Computed values

We ran HSE06 hybrid DFT on Li2NbSbO6 [R-3] (in the Li2NbBiO6 lattice) and found that its ⟨dNN⟩ is 2.005 Å and its average Sb-site bond length (6 nearest neighbors) is 2.002 Å.
We ran PET-OMAD-S (machine-learned potential) on LaCu2Zn2 [I4/mmm] ((110) plane strained biaxially by +2%) and found that its V/N is 17.7 Å³ per atom.
When TiS2 [P63mc] (+2.4% biaxial strain in the (0001) plane, other dimensions held) is calculated with rVV10 (remark: without LO-TO splitting), the ω_max(Γ) is 346 1/cm.
We ran HSE06 hybrid DFT on ordered Ga0.2Al0.8P [I-4m2] and found that its calculated lowest direct band-gap energy E_dir is 2.415 eV.